Computed values

## Hf2Ta4Rh5Ir2Sb7 [P1], (1-10) slab
r2SCAN results
remark: may be polar
surface energy: 1.77 J m-2

## La2Y5Hf6N15 [C2/m], (110) surface
r2SCAN results
surface energy: 1.70 J m-2

## La2RuVO6 [P21/c], (111) slab
r2SCAN results
surface energy: 1.52 J m-2

## CaNi2Ga2 [I4/mmm], (103) slab
r2SCAN results
surface energy: 1.09 J m-2

## Na2Cu(SO4)2 [C2/m], (20-1) slab
r²SCAN+U results
surface energy: 0.25 J m-2

## Sc2TeS2 [Fdd2], (301) slab
r2SCAN results
surface energy: 0.46 J m-2

## KLa2AsSe2 [P-3m1], (01-13) slab
r²SCAN+rVV10 results
surface energy: 0.59 J m-2

## B2AsP [P3m1], (10-12) slab
r²SCAN+rVV10 results
remark: may be polar
surface energy: 2.09 J m-2

## Pd4Pb [I4/m], (100) surface
r2SCAN results
surface energy: 1.32 J m-2

## CoFeN2 [P-4m2], (112) slab
r2SCAN results
surface energy: 1.50 J m-2

## Ti3V5Co8Cu3Si8 [Pmm2], (011) slab, no spin
r2SCAN results
remark: may be polar
surface energy: 2.52 J m-2

## YThSi2 [C2/c], (001) slab
r2SCAN results
surface energy: 1.12 J m-2

## Ni4TlPb4Bi8 [Pm], (001) slab, no spin
r2SCAN results
surface energy: 0.14 J m-2

## Cs6TlPb5Br18 [P-1], (100) slab
r²SCAN+rVV10 results
surface energy: 0.25 J m-2

## Heusler Ni2ZnGe, (331) slab, no spin
r2SCAN results
surface energy: 1.30 J m-2

## Ti2Fe4GeSi [P4/mmm], (001) surface, no spin
PBEsol results
remark: may be polar
surface energy: 3.16 J m-2

## Ac3GeS2 [I4/mmm], (001) surface
r2SCAN results
surface energy: 0.48 J m-2

## Hf3SbS [P4/nmm], (001) surface
r²SCAN+D4 results
surface energy: 0.31 J m-2

## PtSnS4 [P-3m1], (0001) slab
r²SCAN+rVV10 results
surface energy: 0.16 J m-2

## NiAs-type VP [P63/mmc], (10-11) surface
r2SCAN results
surface energy: 2.02 J m-2

## Ba5NiBi3 [P63/mcm], (11-21) slab
r2SCAN results
surface energy: 0.46 J m-2

## Mo2Se3S4 [C2], (112) slab
r²SCAN+rVV10 results
remark: may be polar
surface energy: 0.68 J m-2

## TaMo3N6 [P63/mcm], (0001) slab
r2SCAN results
surface energy: 1.38 J m-2

## CaYGaGeO6 [Pc], (012) slab
r²SCAN+rVV10 results
surface energy: 1.63 J m-2

## Cs2NaYBr6 [P21/c], (011) slab
r2SCAN results
surface energy: 0.19 J m-2

## Cu2HfI6 [P1], (100) slab
r²SCAN+D4 results
surface energy: 0.08 J m-2

## SrYMgTaO6 [Pc], (001) surface
r2SCAN results
remark: may be polar
surface energy: 1.55 J m-2

## ReFeB4 [Pmma], (102) slab
PBEsol results
surface energy: 3.38 J m-2

## KSiF5 [Cm], (010) surface
r²SCAN+rVV10 results
surface energy: 0.23 J m-2

## rhodium orthovanadate [Cmcm], (221) slab
r2SCAN results
surface energy: 1.35 J m-2

## Na14Tl [P42/mnm], (110) slab
r2SCAN results
surface energy: 0.24 J m-2

## CsLuO2 [R-3m], (0001) slab
r²SCAN+rVV10 results
remark: may be polar
surface energy: 1.98 J m-2